Within DD-r2SCANH, Ga4TaNb3O16 [C2] (-3.6% uniaxial strain along [001]) is found to have a computed band gap Eg of 5.4 eV.

Within WC, PdPt2Co [No. 123] is found to have a computed band gap Eg of 0.0 eV.